Calculated properties

LiIrS2 (space group P-3m1) by RPA@r2SCAN => ΔH_f -0.91 eV/atom
LiAlSe2 (space group P-3m1) by HSE06 (remark: doubtful: it includes the strain energy of another functional's geometry) => ΔH_f -1.16 eV/atom
Ta3Mo2WB6 (space group C2) by MS0 => ΔH_f -0.55 eV/atom
SrCaAuZn (space group Amm2) by HSE06 (remark: doubtful: it includes the strain energy of another functional's geometry) => ΔH_f -0.46 eV/atom
LaScCo4Ni2C2 (space group I4/mmm) by HSE06 => ΔH_f 0.10 eV/atom
CoFBr (space group P21/m) by r2SCAN+rVV10 => ΔH_f -1.49 eV/atom
Sn3Ge3S2Te4 (space group Cm) by r2SCAN => ΔH_f -0.18 eV/atom
Cd5In2S8 (space group I-4m2) by PBEsol => ΔH_f -0.61 eV/atom
Cs2SiH6 (space group Fm-3m) by MACE-MPA-0 (machine-learned potential) => ΔH_f -0.26 eV/atom
TaNbMoP3 (space group R3) by RPA@r2SCAN => ΔH_f -0.90 eV/atom
Ti6PdPb (space group Pm-3) by vdW-DF (remark: doubtful: it includes the strain energy of another functional's geometry) => ΔH_f -0.13 eV/atom
Tl2NaIrF6 (space group Fm-3m) by WC (remark: doubtful: it includes the strain energy of another functional's geometry) => ΔH_f -1.82 eV/atom
Hf2RhZn (space group Fm-3m) by LAK (remark: doubtful: it includes the strain energy of another functional's geometry) => ΔH_f -0.45 eV/atom
Ca2Al3 (space group Fdd2) by PET-OMAD-S (machine-learned potential) => ΔH_f -0.24 eV/atom
NaLi3Se2 (space group P-4m2) by PBEsol => ΔH_f -1.16 eV/atom
K2ZrF6 (space group P-31m) by PBEsol => ΔH_f -3.40 eV/atom
Pt7Ni (space group Fm-3m) by HSE06 => ΔH_f -0.11 eV/atom
Ru3NiSi2 (space group P-4m2) by LDA => ΔH_f -0.18 eV/atom
RuCu3 (space group Pm-3m) by SCAN+rVV10 => ΔH_f 0.31 eV/atom
ZrIrSb (space group F-43m) by PBEsol => ΔH_f -0.96 eV/atom
HfAs2 (space group P4/nmm) by r2SCAN => ΔH_f -0.83 eV/atom
VMn3Ga2C2 (space group P3m1) by PET-OMat-S (machine-learned potential) => ΔH_f -0.28 eV/atom
PtAu2Cu9 (space group P-3m1) by BLYP => ΔH_f -0.09 eV/atom
Ag2Pd2Al3 (space group Imm2) by AM05 (remark: doubtful: it includes the strain energy of another functional's geometry) => ΔH_f -0.44 eV/atom
Ba2LaTaSe6 (space group R-3) by vdW-DF2 => ΔH_f -1.63 eV/atom
AgCu (space group R-3m) by AM05 => ΔH_f 0.12 eV/atom
SrIr3B2 (space group P6/mmm) by PBEsol => ΔH_f -0.50 eV/atom
LaScO3 (space group P6_3/mmc) by r2SCAN+D3(BJ) => ΔH_f -3.77 eV/atom
Ti3Co (space group P6_3/mmc) by HSE06 => ΔH_f 0.22 eV/atom
Mg4HfGeO8 (space group F-43m) by PBEsol => ΔH_f -2.71 eV/atom
MgZn3Se3Te (space group Cm) by LAK (remark: doubtful: it includes the strain energy of another functional's geometry) => ΔH_f -0.92 eV/atom
SnAs2Se4 (space group R-3m) by r2SCAN+rVV10 => ΔH_f -0.17 eV/atom